## AgIn(BF4)2 [P-3]
DFT (r2SCAN) results
mean Ag Bader volume: 21.0 Å^3
mean In Bader volume: 28.4 Å^3
mean B Bader volume: 1.0 Å^3
mean F Bader volume: 15.6 Å^3

## intermetallic Ta14NbV [Cmmm]
DFT (r2SCAN) results
mean Ta Bader volume: 18.2 Å^3
mean Nb Bader volume: 17.0 Å^3
mean V Bader volume: 13.2 Å^3